Simulation summary

| compound | system | theory | remark | result |
|---|---|---|---|---|
| TiN(111)/o-Hf₀.₅Zr₀.₅O₂/TiN(111) heterostructure with extra O at an areal density of 5.6 nm⁻² | O atom (bonded to 1 Si at 1.86 Å, 2 Hf at 2.19 to 2.43 Å and 2 Ti at 2.42 to 2.43 Å; bonded to the added Si; 1.3 Å outside the electrode's outer plane that the polarization points towards) at Si on Ti's site (in the electrode's outer plane that the polarization points towards) in a stack | r²SCAN ΔSCF | atoms' shifts narrowly missed their lab check; one small model of the interface; the oxide has a head-to-head domain wall; the shift's zero is unsure by a few tenths of an eV | O 1s binding-energy shift relative to the defect-free orthorhombic Hf₀.₅Zr₀.₅O₂ mean line, 3–5.5 Å from the metal interface 0.45 eV |
| fluorinated wurtzite ZnO(101̄0) with 11.9 F per nm² | O atom (bonded to C, and to 2 Zn of the surface) of intact adsorbed acetic acid, coverage 0.75 per nm² | r²SCAN ΔSCF on r²SCAN+rVV10 geometries | not checked against measurements; the surface is metastable, as it has a lower form | chemical shift ΔE_b of the oxygen 1s binding energy relative to oxygen bonded to carbon in AcOH vapour 0.59 eV; initial-state contribution to the oxygen 1s chemical shift from oxygen bonded to carbon in AcOH vapour 2.43 eV; O 1s BE shift due to final-state effects, referenced to O bound to C in AcOH vapor -1.84 eV |
| zircon-type HfSiO₄ | v_{Hf}–Ti_{Hf} complex, charge -2, atom: O with 1 O at 1.49 Å, 1 Si at 1.71 Å and 1 Hf at 2.32 Å, 2.3 Å from the defect | r²SCAN ΔSCF | such values missed their lab check | ΔBE(O 1s) vs. defect-free bulk 1.83 eV; O 1s initial-state CLS vs. defect-free bulk 2.06 eV; screening contribution to the O 1s binding-energy shift with respect to the pristine crystal -0.23 eV |
| amorphous In-Ga oxide (In:Ga = 1:1) | O atom (of a hydroxyl; neighbours Ga at 2.01 Å (which has 5 O), In at 2.13 Å (5 O), In at 2.44 Å (6 O); H at 0.982 Å; 0.98 Å from the defect) at interstitial H (charge -1; as a hydroxyl; nearest metals Ga at 2.3 Å, Ga at 2.5 Å, In at 2.6 Å, Ga at 2.6 Å and In at 2.9 Å) | r²SCAN ΔSCF | a learned potential made the glass; metals trap two of the electrons, and in HSE06 such forms are almost never as stable as charge +1; includes a lasting rearrangement of the glass; without the cell's charged background, about 0.2 eV higher per unit of positive charge | O 1s core-level shift (CLS) from the mean O binding energy in the pristine film 0.85 eV |
| AlN(101̄0) surface with every topmost Al capped by one NH₂ and every topmost N by one H | O atom (in C5H7O2, which has no bond to the surface; bonded to C; accepting 3 H bonds from N; one of 2 alike) of reacted acetylacetone (enol) (split into C5H7O2 (with no bond to the surface) and H (on N)), coverage 1.08 per nm² | HSE06 ΔSCF on r²SCAN+rVV10 geometries | not checked against measurements; other products may be lower | O 1s XPS chemical shift from O bound to C in gas-phase acetylacetone (Hacac) -2.35 eV |
| amorphous In-Ga-Zn oxide (In:Ga:Zn = 5:1:3) | O atom (neighbours Ga at 1.88 Å (which has 4 O), Zn at 2.06 Å (4 O), Zn at 2.12 Å (5 O), In at 2.25 Å (6 O)), defect-free, quenched sample 6 | HSE06 ΔSCF on r²SCAN geometries | not checked against measurements; a learned potential made the glass | O 1s core-level shift (CLS) from the mean O binding energy in the pristine film 0.30 eV |
| cubic In₂O₃ | Oᵢ–Ti_{In} complex, charge +1, on the In site with 6 O at 2.13 to 2.23 Å, atom: O with 1 O at 1.47 Å, 1 Ti at 1.98 Å and 1 In at 2.18 Å, part of the defect | r²SCAN ΔSCF | such values missed their lab check | ΔBE(O 1s) vs. defect-free bulk 2.59 eV; O 1s initial-state CLS vs. defect-free bulk 2.27 eV; screening contribution to the O 1s binding-energy shift with respect to the pristine crystal 0.32 eV |
| orthorhombic Hf₀.₅Zr₀.₅O₂(100)/amorphous SiO₂ stack | O atom (bonded to 1 Si at 1.58 Å and 1 Hf at 2.07 Å with an angle of 97°; 4.7 Å from the defect's centre; 0.5 Å into the amorphous SiO2 from the interface) at an O vacancy (charge -2; 3.0 Å into the orthorhombic Hf0.5Zr0.5O2 from the interface) in a stack | PBEsol ΔSCF on HSE06 geometries | atoms' shifts narrowly missed their lab check; one small model of the interface; the alloy is an ordered stand-in | O 1s chemical shift relative to the same atom in the absence of the defect -0.29 eV; initial-state component of the O 1s CLS vs. the same atom in the defect-free cell -0.30 eV; final-state contribution to the O 1s core-level shift relative to the same atom without the defect 0.01 eV |
| amorphous SiO₂ capacitor with TiN(001) electrodes and 1.7 excess O atoms per nm² | O atom (bonded to 2 Si at 1.64 to 1.75 Å and 1 Ti at 2.18 Å; 3.3 Å from the defect's centre; 2.1 Å into the amorphous SiO2 from the electrode's outer plane) at F on O's site (2.0 Å into the amorphous SiO2 from the electrode's outer plane) in a stack | r²SCAN ΔSCF | atoms' shifts narrowly missed their lab check; one small model of the interface | O 1s chemical shift relative to the same atom in the absence of the defect -0.81 eV |
| amorphous InGaZnO_x (In/Ga/Zn molar ratio 2/3/1) | O atom (neighbours Ga at 1.83 Å (which has 3 O), Ga at 1.85 Å (4 O), Ga at 1.87 Å (5 O); 2.45 Å from the defect) at interstitial H (charge -1; as H on metal; nearest metals Ga at 1.6 Å, Ga at 2.3 Å, Ga at 2.5 Å, Ga at 2.7 Å and Ga at 3.0 Å) | HSE06 ΔSCF on r²SCAN geometries | not checked against measurements; a learned potential made the glass; usually not the lowest form at this charge; without the cell's charged background, about 0.2 eV higher per unit of positive charge | O 1s core-level shift (CLS) from the mean O binding energy in the pristine film -0.11 eV |
| amorphous InGaZnO_x (In/Ga/Zn molar ratio 2/1/3) | O atom (of a hydroxyl; neighbours Zn at 1.97 Å (which has 4 O), Zn at 1.97 Å (4 O), Zn at 2.10 Å (4 O); H at 0.986 Å; 0.99 Å from the defect) at interstitial H (charge +1; as a hydroxyl; nearest metals Zn at 2.4 Å, Zn at 2.5 Å, Zn at 2.6 Å, Ga at 2.9 Å and Zn at 3.2 Å) | r²SCAN ΔSCF | a learned potential made the glass; includes a lasting rearrangement of the glass; without the cell's charged background, about 0.2 eV higher per unit of positive charge | O 1s core-level shift (CLS) from the mean O binding energy in the pristine film 2.05 eV |
| hydroxylated monoclinic HfO₂(001) surface (7.6 bridging OH/nm²) | O atom (bonded to C, and to Hf of the surface; accepting an H bond from O) of intact adsorbed hexafluoroacetylacetone (enol), coverage 0.95 per nm² | PBEsol ΔSCF on r²SCAN+rVV10 geometries | not checked against measurements; at best metastable, as a reacted form is lower | O 1s binding energy shift with respect to O bonded to C in Hhfac vapor -2.35 eV |